Calculated properties

N_O in a-InGaZnO4 (cooling rate 270 K/ps), at an O site originally bonded to Ga at 1.90 Å, Zn at 1.98 Å, Zn at 2.05 Å, In at 2.19 Å by DD-PBE0 (remark: a learned potential made the glass; not checked against measurements, and a related check on crystals missed; a single hole may be bound too weakly; one site in one model) -> effective U of the defect -0.02 eV